{"formula": "HgZn5Se6 (mercury zinc selenide)", "sg": "P1", "case": "Al(Zn) (site 1 of 5), 1 of 20 replaced", "xc": "r2SCAN+SOC", "remark": "doubtful: it includes the strain energy of another functional's geometry", "substitution energy [eV]": 0.9}
{"formula": "YWN3 (yttrium tungsten nitride)", "sg": "C2/c", "xc": "r2SCAN", "mean atomic volume [Å³ per atom]": 15}
{"formula": "NbW4Mo intermetallic", "sg": "Cmm2", "case": "(100) slab, 9.5-Å-thick slab", "xc": "r2SCAN+SOC", "DOS within ~0.2 eV of E_F [states/eV per atom]": 0.757}
{"formula": "ScInGa2O6 (scandium indium gallium oxide)", "sg": "Cm", "case": "neutral Vac(Ga) (4-fold site), 30 atoms/cell", "xc": "PBEsol", "M_tot per cell [μB]": 3, "highest spin moment of any atom [μB]": 0.682}
{"formula": "AlSr3O4H", "sg": "I4/mcm", "case": "neutral Vac(Al), 36-atom supercell, elemental reference states", "xc": "r2SCAN", "energy of formation [eV]": 12.0}
{"formula": "Fe2Co3", "sg": "P-6m2", "case": "Ru substituting for Fe (site 1 of 2), 25% Ru", "xc": "PBEsol+DMFT", "maximum long-time d-shell magnetic moment in the paramagnetic phase [μB]": 0.684, "maximum instantaneous local moment of a d shell [μB]": 1.945}
{"formula": "Sn2Te2Se", "case": "Br(Se) in a sheet, 1 of 7 replaced", "xc": "MS1", "E_vac − E_F [eV]": 4.9}
{"formula": "InAl2As3 (indium aluminum arsenide)", "sg": "Pmn21", "xc": "HLE17", "orientationally averaged effective hole mass (harmonic average) [m₀]": 0.427}
{"formula": "KPbF2Br", "sg": "C2/c", "case": "Rb substituting for K, 1 in 6", "xc": "AM05", "remark": "doubtful: it includes the strain energy of another functional's geometry", "substitution energy [eV]": 0.1}
{"formula": "AlIn5P2As4", "sg": "P3m1", "case": "neutral Vac(As) (site 4 of 4), 48-atom supercell, elemental reference states", "xc": "r2SCAN+rVV10", "remark": "doubtful", "energy of formation [eV]": 2.9}
{"formula": "SnNbS2Se2", "sg": "C2/m", "xc": "r2SCAN+rVV10", "mean atomic volume [Å³ per atom]": 23}
{"formula": "ScHfN2", "sg": "P4/mmm", "case": "(110) surface, 6.7 Å film", "xc": "r2SCAN", "E_vac − E_F [eV]": 1.9}
{"formula": "In2Y6CO", "sg": "Fm-3m", "xc": "LDA", "DOS within ~0.4 eV of E_F [states/eV per atom]": 0.412}
{"formula": "K2NiF4-type ZrBa2O4", "case": "(100) slab, 4.2-Å-thick slab", "xc": "PET-OMAD-S (machine-learned potential)", "surface energy σ [J m-2]": 0.7}
{"formula": "GaBNP", "sg": "C2/m", "case": "two-dimensional crystal, 1 layer thick", "xc": "r2SCAN+D3(BJ)", "cleaving energy [J m-2]": 0.5}
{"formula": "ordered Cs0.5Li0.5I", "sg": "P4/nmm", "xc": "PBEsol", "mean atomic volume [Å³ per atom]": 40}
{"formula": "Hf2ZrTiSe8", "sg": "C2/m", "case": "sheet, 1 layer", "xc": "rev-vdW-DF2", "electron affinity χ [eV]": 5.5}
{"formula": "ScMo2AlIn3 intermetallic", "sg": "Fmm2", "xc": "r2SCAN", "DOS within ~0.4 eV of E_F [states/eV per atom]": 0.525, "modulus of rigidity (Hill average) [GPa]": 63.22, "aggregate Young's modulus Y (VRH) [GPa]": 162.4, "energy of mixing ΔE_mix (reference states: ScMo2Al4 and ScMo2In4, both in space group I4/mmm) [meV/atom]": 20.23, "polycrystalline Poisson's ratio ν (Hill average)": 0.284, "longitudinal wave velocity of the polycrystalline aggregate [km s⁻¹]": 5.277}
{"formula": "Sn3Pb3SeTe5", "sg": "P2/m", "case": "(110) slab, 7.7-Å-thick slab", "xc": "mBEEF", "electron affinity χ [eV]": 4.3}
{"formula": "ordered GaP0.75Sb0.25", "sg": "Amm2", "case": "Ge(P) (site 1 of 2), 8.33% Ge doping", "xc": "r2SCAN", "cell parameter a [Å]": 3.944, "b-axis length [Å]": 8.007, "cell length c [Å]": 11.35, "avg. dopant–NN distance (4 neighbors) [Å]": 2.418, "relative variation of the volume per atom [%]": 0.595}
{"formula": "manganese(II) fluorosulfate", "sg": "P-3", "case": "two-dimensional crystal, 1 layer thick", "xc": "LDA+U+SOC", "orientationally averaged effective hole mass (harmonic average) [m₀]": 2.103, "highest spin moment of any atom [μB]": 4.667, "largest orbital moment magnitude on any atom [μB]": 0.001}
{"formula": "V3Ti5C2N2", "sg": "Cm", "xc": "r2SCAN", "DOS within ~0.4 eV of E_F [states/eV per atom]": 0.545}
{"formula": "K2N2F", "sg": "P-1", "xc": "PBEsol", "DOS within ~0.4 eV of E_F [states/eV per atom]": 0.378}
{"formula": "Y2Hf2N3 (yttrium hafnium nitride)", "sg": "C2/m", "case": "(001) slab, 10.9-Å-thick slab", "xc": "HSE06", "computed band-gap energy [eV]": 0.0}
{"formula": "lithium azide", "sg": "R-3m", "case": "(11-20) slab, 4.9-Å-thick slab", "xc": "TM", "remark": "doubtful: it includes the strain energy of another functional's geometry", "surface energy σ [J m-2]": 0.3}
{"formula": "L21 AlAu2Sc", "case": "neutral Al(Sc), 32-atom supercell, elemental reference states", "xc": "PET-MAD-S 1.6 (machine-learned potential)", "energy of formation [eV]": 1.8}
{"formula": "Nb4Ru intermetallic", "sg": "C2/m", "case": "(001) slab, 8.5-Å-thick slab", "xc": "r2SCAN+SOC", "remark": "doubtful: it includes the strain energy of another functional's geometry", "surface energy σ [J m-2]": 2.6}
{"formula": "Al3GaN2As2", "sg": "P3m1", "case": "neutral As(Ga), 32 atoms/cell", "xc": "r2SCAN", "displacement d_max of the most displaced host atom [Å]": 0.188}
{"formula": "Li3UO4", "sg": "I4/mmm", "xc": "MACE-MPA-0 (machine-learned potential)", "mean atomic volume [Å³ per atom]": 11}
{"formula": "VPd8 intermetallic", "sg": "I4/mmm", "xc": "PBEsol", "DOS within ~0.4 eV of E_F [states/eV per atom]": 1.032}
{"formula": "Ca4Zr3TaN8 (calcium zirconium tantalum nitride)", "sg": "R-3m", "case": "As(N) (next to 3 Ca and 3 Zr), 1 of 16 replaced", "xc": "r2SCAN", "substitution energy [eV]": 4.0}
{"formula": "W3Pt11 intermetallic", "sg": "Pm", "case": "neutral Vac(W) (site 2 of 2), 28 atoms/cell", "xc": "r2SCAN", "average outward displacement of the defect's nearest neighbors [Å]": 0.018, "displacement d_max of the most displaced host atom [Å]": 0.066}